Simulation summary

CsPuBr2Cl6 (P-1) | DFT-HSE06 | theoretical VBM–CBM gap: 1.6 eV
AgPS4 (P-1, #2) | r2SCAN+rVV10 | EFG Vzz (P): -1.04 ×10²¹ V/m² | quadrupole asymmetry parameter for phosphorus: 0.72
C20H16ClNO (P-1, #2) | r2SCAN+rVV10 | hole effective mass mh* at 4° from [100]: 8.5 m_0
SnBaF4 (Cmcm, #63) | r2SCAN shifted to the HSE06 gap | index of refraction along a at a wavelength of 589 nm: 1.64 | refractive index n along [010] at λ = 589 nm: 1.61 | refractive index n in the crystallographic c direction at λ = 589 nm: 1.68